ωB97M-V//ωB97X-D3(BJ) run on gaseous FeBr(CO), name: bromo(carbonyl)iron (remark: not checked against measurements; spin-contaminated) finished: vertical electron affinity = 1.25 eV, adiabatic electron affinity = 1.44 eV, anion vertical detachment energy = 1.68 eV
DD-r2SCAN run on carbon (space group Fd-3m, No. 227), substitutional oxygen atom, in its lowest form at each charge (remark: the spin is unsure) finished: relaxation volume (charge 0) = 4.2 Å³, slope of the formation energy with tensile biaxial strain in the (001) plane (charge 0, minimum over orientations) = -279 meV/%, slope of the formation energy with tensile biaxial strain in the (001) plane (charge 0, maximum over orientations) = -103 meV/%, slope of the formation energy with tensile strain under uniaxial stress along [110] (charge 0, minimum over orientations) = -158 meV/%, slope of the formation energy with tensile strain under uniaxial stress along [110] (charge 0, maximum over orientations) = 57 meV/%
harmonic transition-state theory on r2SCAN+rVV10//rev-vdW-DF2 run on SiCl2SiCl3* → SiCl3* + SiCl2* on Si-terminated tetragonal MoSi2(112) (remark: the same calculation in rev-vdW-DF2 missed its lab check on barriers; only an estimate, as no saddle converged) finished: log10 of the forward rate constant in s⁻¹ (200 °C) = 5.2, log10 of the forward rate constant in s⁻¹ (300 °C) = 6.4, log10 of the forward rate constant in s⁻¹ (400 °C) = 7.3, log10 of the backward rate constant in s⁻¹ (300 °C, per site at unit coverages) = 1.5
r2SCAN+rVV10 run on Si0.5Ge0.5(100)-(2×1) with one H per dimer atom, after taking up 0.8 HF per nm², 1.23 nm² cell (remark: a rebuilt layer, which a real surface needn't reach; from a provisional projection; one random arrangement of the alloy) finished: mean ICOHP of the intact back bonds to Si before the modification (surface Si bonded to 1 F of the added atoms) = -5.54 eV, mean ICOHP of the intact back bonds to Si after the modification (surface Si bonded to 1 F of the added atoms) = -5.69 eV
ωB97M-V//ωB97X-D3(BJ) run on the gas-phase dissociation LaCl3(NH3)⁻ → LaCl2(NH3)⁻ + Cl (remark: not checked against measurements) finished: dissociation energy at 0 K = 5.42 eV
harmonic transition-state theory on r2SCAN+rVV10//rev-vdW-DF2 run on elementary step CH2C(C)CH* + * → CH2CCH* + C* on Ru(10-11) (remark: the same calculation in rev-vdW-DF2 missed its lab check on barriers) finished: log10 of the forward rate constant in s⁻¹ (200 °C) = 0.8, log10 of the forward rate constant in s⁻¹ (300 °C) = 3.0, log10 of the forward rate constant in s⁻¹ (400 °C) = 4.6, log10 of the backward rate constant in s⁻¹ (300 °C, per site at unit coverages) = -5.4
rev-vdW-DF2//r2SCAN+rVV10 run on Si(001)-(2×1) with all other surface sites capped by H, reaction Si2H5* + H* → SiH2* + SiH4(g) (elimination from an adsorbed fragment; the group's SiH3 leaves with the other site's H, and its Si atom bonds to that site) at the two atoms of one dimer (Si-Si2H5 and Si-H), 2.36 nm² cell (remark: not checked against measurements) finished: reaction energy (to the separated products) = 1.31 eV, reaction energy (to the adsorbed products, before desorption) = 1.07 eV, desorption energy of the gaseous product = 0.24 eV
DFT (r2SCAN) run on amorphous InGaZnO4 (cooled at 270 K/ps), O atom (bonded to 2 In and 2 Zn; 3.07 Å from the defect) at interstitial H (charge -1; as a hydroxyl; nearest metals Zn at 2.2 Å, Zn at 2.3 Å, In at 2.5 Å, In at 2.6 Å and In at 2.7 Å) (remark: such values missed their lab check; a learned potential made the glass; metals trap two of the electrons, and in HSE06 such forms are almost never as stable as charge +1; includes a lasting rearrangement of the glass) finished: quadrupole coupling C_Q of ¹⁷O = -2.08 MHz, field-gradient asymmetry η = 0.73